Within PET-MAD-S 1.6 (machine-learned potential), the tetragonal Mg3Zr4 (001) surface (I4/mmm) (film 16.9 angstroms in thickness) is found to have a surface energy of 0.83 J/m².